DFT results

At the r²SCAN+rVV10 level, isolated Ir_ad on H:Si(100)-(2×1) (one Si–H bond per dimer atom) (including any reaction with the surface) (remark: this method missed its lab check; it reacts with the surface, and a lower structure may well be missing) shows a binding energy relative to the free atom (positive = bound) of 5.78 eV.
At the RPBE level, an isolated Rh adatom on H-covered Ru(0001) (1 ML H, fcc sites) (including any reaction with the surface) (remark: the same calculation in r2SCAN+rVV10 missed its lab check; it reacts with the surface, and a lower structure may well be missing) shows a binding energy relative to the free atom (positive = bound) of 3.54 eV.
According to HSE06+D3(BJ)//r²SCAN+rVV10, an individual Zn adatom on a bare (-111)-oriented monoclinic HfO2 substrate (unreacted with the surface) (remark: the same calculation in r2SCAN+rVV10 missed its lab check) has a binding energy relative to the free atom (positive = bound) of 0.45 eV.
At the DFT-PBEsol level, a single Ag adatom on a free monolayer of MoS2, with one top S in 16 missing (unreacted with the surface) (remark: the same calculation in r2SCAN+rVV10 missed its lab check) shows a binding energy relative to the free atom (positive = bound) of 2.57 eV.
According to RPBE, a single Cu adatom on bare TiN(111), ending in Ti (unreacted with the surface) (remark: the same calculation in r2SCAN+rVV10 missed its lab check; the slab's magnetism may be an artefact) has a binding energy relative to the free atom (positive = bound) of 3.10 eV.
According to r²SCAN+rVV10, a single Bi adatom on monolayer h-BN (unreacted with the surface) (remark: this method missed its lab check) has a binding energy relative to the free atom (positive = bound) of 0.18 eV.